An N atom (bonded to 2 C, and to Si of the surface) of intact adsorbed pyridine on a-Si₃N₄ with 4.3 NH₂/nm² and 4.3 NH/nm² (areal coverage of 0.86 per square nanometer) was studied in r2SCAN+rVV10 (remark: one small patch, and a learned potential made the glass; the surface is metastable, as it has a lower form), where its d(N–C) equals 1.34 angstrom, its adsorbate–substrate bond distance d(N–Si) equals 2.17 angstrom and its vertical distance above the highest heavy atom of the adsorbate-free surface equals 0.0 angstrom. An N atom (in C4H13N2OSn; bonded to 2 C and Sn; one of 2 alike) of the adsorbed product of the step O-Sn(NMe2)3* + H2O → O-Sn(NMe2)2(OH)* + HNMe2 (earlier: Sn(NMe2)4 binds at O-H and loses NMe2 as HNMe2) on α-cristobalite SiO₂(101) with 4.9 Q³ silanols/nm² (areal coverage of 0.61 per square nanometer) was studied in r2SCAN+rVV10 (remark: the product may have lower forms), where its d(N–C) equals 1.46 angstrom, its d(N–Sn) equals 2.01 angstrom and its vertical distance above the highest heavy atom of the adsorbate-free surface equals 2.5 angstrom. Within r2SCAN+rVV10, an N atom (bonded to 3 C, and to Ru of the surface) of intact adsorbed NMe3 on uncovered (0001) face of ruthenium (areal coverage of 0.99 per square nanometer) is found to have a d(N–C) of 1.48 angstrom, an adsorbate–substrate bond distance d(N–Ru) of 2.29 angstrom and a vertical distance above the highest heavy atom of the adsorbate-free surface of 2.4 angstrom. An N atom (in C6H17N3Si; bonded to 2 C and Si) of reacted SiH(NMe2)3 (split into C6H18N3Si (on W) and H (on W)) on uncovered (110) face of tungsten (areal coverage of 0.88 per square nanometer) was studied in r2SCAN+rVV10 (remark: other products may be lower), where its d(N–C) equals 1.45 angstrom, its d(N–Si) equals 1.73 angstrom and its vertical distance above the highest heavy atom of the adsorbate-free surface equals 3.7 angstrom. An N atom (in C2H7NSi; bonded to 2 C and Si, and to Al of the surface) of reacted SiH3(NMe2) (split into C2H7NSi (on Al and Ru) and 2 × H (on Ru)) on clean RuAl(110) surface (areal coverage of 1.00 per square nanometer) was studied in r2SCAN+rVV10 (remark: other products may be lower), where its d(N–C) equals 1.47 angstrom, its d(N–Si) equals 1.85 angstrom, its adsorbate–substrate bond distance d(N–Al) equals 2.12 angstrom and its vertical distance above the highest heavy atom of the adsorbate-free surface equals 2.3 angstrom. An N atom (bonded to 2 C and Sn, and to Hf of the surface) of intact adsorbed Sn(NMe2)4 on a-HfO₂ with OH coverage of 6.7 nm⁻² (areal coverage of 0.84 per square nanometer) was studied in r2SCAN+rVV10 (remark: one small patch, and a learned potential made the glass; at best metastable, as a reacted form is lower; a bond of the surface opens), where its d(N–C) equals 1.47 angstrom, its d(N–Sn) equals 2.20 angstrom, its adsorbate–substrate bond distance d(N–Hf) equals 2.39 angstrom and its vertical distance above the highest heavy atom of the adsorbate-free surface equals 0.8 angstrom. Within r2SCAN+rVV10, an N atom (bonded to 2 C and Sn) of intact adsorbed Sn(NMe2)4 on CoSi₂(111) (bare, Si-Co-Si termination) (areal coverage of 0.91 per square nanometer) (remark: partly dissociated, with a bond stretched by over 18%; at best metastable, as a reacted form is lower) is found to have a d(N–C) of 1.45 angstrom, a d(N–Sn) of 2.07 angstrom and a vertical distance above the highest heavy atom of the adsorbate-free surface of 4.0 angstrom. An N atom (bonded to 2 C and Zr; one of 3 alike) of gaseous (cyclopentadienyl)tris(dimethylamido)zirconium (ZrCp(NMe2)3) (free molecule) was studied in r2SCAN+rVV10, where its d(N–C) equals 1.45 angstrom and its d(N–Zr) equals 2.06 angstrom.